Calculated properties

AgSrLiGeS4 (I-4, no. 82) | r2SCAN | distance to the next valence band 1.20 eV
RbBiBe2Cl8 (R-3) | r2SCAN+rVV10 | distance to the next valence band 0.00 eV
ScBiO3 (Pnma, no. 62) | r2SCAN | distance to the next valence band 0.00 eV
In2Na2TeS3 (C2, no. 5) | r2SCAN+rVV10 | distance to the next valence band 0.30 eV
InLi4SbO6 (C2, no. 5) | r2SCAN | distance to the next valence band 0.01 eV
Th2O(PO4)2 (Cmce) | r2SCAN | distance to the next valence band 0.00 eV
BiAgTe2 (Pnma, no. 62) | r2SCAN+rVV10 | distance to the next valence band 0.00 eV
Sn3PbS4 (Pm, no. 6) | r2SCAN+rVV10 | distance to the next valence band 0.66 eV
C9H13N5O6 (P-1, no. 2) | r2SCAN+rVV10 | distance to the next valence band 0.15 eV
C20H28S4 (P-1) | r2SCAN+rVV10 | distance to the next valence band 1.53 eV
K3AcB2O6 (P-3m1, no. 164) | r2SCAN | distance to the next valence band 0.10 eV
Ti3Bi6TeO18 (P1, no. 1) | r2SCAN | distance to the next valence band 0.01 eV
ZnCaSrSb2 (Cmc21, no. 36) | r2SCAN+rVV10 | distance to the next valence band 0.07 eV
Pa2Pb3Se8 (C2/m, no. 12) | r2SCAN+rVV10 | distance to the next valence band 0.07 eV
CdSr2I6 (P-31m, no. 162) | r2SCAN+rVV10 | distance to the next valence band 0.20 eV
C7H8S3 (P212121) | r2SCAN+rVV10 | distance to the next valence band 0.00 eV
SnB2S4 (P21/c, no. 14) | r2SCAN | distance to the next valence band 0.00 eV
Cd2MgPbF8 (P2/m, no. 10) | r2SCAN | distance to the next valence band 1.28 eV
C15H12N2OS (P-1, no. 2) | r2SCAN+rVV10 | distance to the next valence band 0.07 eV
Li3AgBr4 (Pmn21) | r2SCAN+rVV10 | distance to the next valence band 0.00 eV
RbLiPm2Se4 (Cmcm) | r2SCAN+rVV10 | distance to the next valence band 0.00 eV
double perovskite ScNaCs2Cl6 | r2SCAN+rVV10 | distance to the next valence band 0.00 eV
Bi2Mg2Ca (P-3m1, no. 164) | r2SCAN+rVV10 | distance to the next valence band 0.04 eV
PtKIO6 (P312, no. 149) | r2SCAN | distance to the next valence band 0.07 eV